DFT results

Formula; Symmetry; Method; Result
PbPtBr6; C2/c; r2SCAN+rVV10; "shortest Pt–Br distance 2.47 Å; shortest Pb–Br distance 2.99 Å"
Ba2Zn3Al4Sn; P-4m2; DFT (r2SCAN); "shortest Zn–Al distance 2.65 Å; shortest Al–Sn distance 2.77 Å; shortest Ba–Al distance 3.45 Å"
C18H13Br3N2O; P-1; r2SCAN+rVV10; "shortest C–H distance 1.08 Å; shortest C–O distance 1.22 Å; shortest C–N distance 1.27 Å; minimum C–C interatomic distance 1.33 Å; shortest C–Br distance 1.95 Å"
BaLaMn2O5; P4/mmm; r2SCAN+U; "shortest Mn–O distance 2.00 Å; shortest La–O distance 2.53 Å; shortest Ba–O distance 2.83 Å"
BaIn4Ge2; P42/mnm; DFT (r2SCAN); "shortest In–Ge distance 2.87 Å; shortest Ba–Ge distance 3.57 Å"
SrNiOsP2; I-4m2; DFT (r2SCAN); "shortest Ni–P distance 2.30 Å; shortest Os–P distance 2.30 Å; shortest Sr–P distance 3.22 Å"
CuZnAl2; R-3m; DFT (r2SCAN); "shortest Cu–Al distance 2.55 Å; shortest Zn–Al distance 2.71 Å"
LiAgNpBr6; P-31c; r2SCAN+U; "shortest Li–Br distance 2.76 Å; shortest Np–Br distance 2.78 Å; shortest Ag–Br distance 2.89 Å"
Ca2PuRuO6; P21/c; r2SCAN+U; "shortest Ru–O distance 1.97 Å; shortest Pu–O distance 2.18 Å; shortest Ca–O distance 2.34 Å"
NiPt8Cu2; C2/m; DFT (r2SCAN); "shortest Pt–Cu distance 2.65 Å; minimum Pt–Pt interatomic distance 2.67 Å; shortest Ni–Pt distance 2.68 Å"
Hf2PdH2; I4/mmm; DFT (r2SCAN); "shortest Hf–H distance 2.07 Å; shortest Hf–Pd distance 2.85 Å"
RbMnUS3; Cmcm; r2SCAN+rVV10; "shortest Mn–S distance 2.35 Å; shortest U–S distance 2.77 Å; shortest Rb–S distance 3.33 Å"
CsCeCdSe3; Cmcm; r2SCAN+rVV10; "shortest Cd–Se distance 2.61 Å; shortest Ce–Se distance 3.00 Å; shortest Cs–Se distance 3.61 Å"
CoRuSe2; P-4m2; r2SCAN+rVV10; "shortest Co–Se distance 2.36 Å; shortest Ru–Se distance 2.36 Å"
Na2UNp2Se6; C2/m; r2SCAN+rVV10; "shortest U–Se distance 2.84 Å; shortest Np–Se distance 2.92 Å; shortest Na–Se distance 3.01 Å"
Sr5Fe4WO15; C2/m; r2SCAN+U; "shortest W–O distance 1.90 Å; shortest Fe–O distance 1.91 Å; shortest Sr–O distance 2.68 Å"
Cs6OTe2; Fm-3m; r2SCAN+rVV10; "shortest Cs–O distance 2.77 Å; shortest Cs–Te distance 4.03 Å"
Ti2CuGa3; Cm; DFT (r2SCAN); "shortest Cu–Ga distance 2.36 Å; minimum Ga–Ga interatomic distance 2.46 Å; shortest Ti–Ga distance 2.75 Å"
LiCuScF6; P42nm; r2SCAN+U; "shortest Cu–F distance 1.92 Å; shortest Li–F distance 1.98 Å; shortest Sc–F distance 1.99 Å"
ScRuGa; Imma; DFT (r2SCAN); "shortest Ru–Ga distance 2.56 Å; shortest Sc–Ru distance 2.84 Å"
Au8Zn3; C2/m; DFT (r2SCAN); shortest Au–Zn distance 2.66 Å
Na3HoSc2Se6; C2/m; DFT (r2SCAN); "shortest Sc–Se distance 2.74 Å; shortest Ho–Se distance 2.83 Å; shortest Na–Se distance 2.94 Å"
CdBeTe2; Pmc21; r2SCAN+rVV10; "shortest Be–Te distance 2.44 Å; shortest Cd–Te distance 2.80 Å"
Cs2PtTeO6; P-3m1; DFT (r2SCAN); "shortest Te–O distance 1.96 Å; shortest Pt–O distance 2.04 Å; shortest Cs–O distance 3.26 Å"
ZrAu4Al2; Pnma; DFT (r2SCAN); "shortest Au–Al distance 2.55 Å; shortest Zr–Au distance 2.99 Å"
Rb2Al2As2O7; P-3m1; DFT (r2SCAN); "shortest Al–O distance 1.69 Å; shortest As–O distance 1.78 Å; shortest Rb–O distance 2.96 Å"
Mg3Ag4In; P4/mmm; DFT (r2SCAN); "shortest Mg–Ag distance 2.85 Å; shortest Ag–In distance 2.91 Å"
VW4Ir5; P4/mmm; DFT (r2SCAN); "shortest V–Ir distance 2.67 Å; shortest W–Ir distance 2.75 Å; minimum Ir–Ir interatomic distance 2.76 Å; minimum W–W interatomic distance 2.76 Å"
La2FeCo2; Immm; DFT (r2SCAN); "shortest Fe–Co distance 2.38 Å; shortest La–Co distance 3.03 Å"
BaLaPd10; Pmmm; DFT (r2SCAN); "minimum Pd–Pd interatomic distance 2.67 Å; shortest La–Pd distance 3.03 Å; shortest Ba–Pd distance 3.20 Å"
BaMnNiP2; I-4m2; DFT (r2SCAN); "shortest Mn–P distance 2.31 Å; shortest Ni–P distance 2.31 Å; shortest Ba–P distance 3.38 Å"
HfPd5Al4; P4/mmm; DFT (r2SCAN); "shortest Pd–Al distance 2.61 Å; shortest Hf–Pd distance 2.92 Å"